Computed values

3C-silicon carbide [F-43m], magnesium on the carbon site (Mg_C), charge +4, Mg relaxed off the site, like an interstitial beside a vacancy / HSE06 (partly with r2SCAN force constants) + T-matrix (remark: not checked against measurements; the defect's scattering is probably a little low; a weak resonance can come from the cell's size; from a small supercell, whose images affect the defect strongly) / frequency of resonant phonon scattering 4.2 THz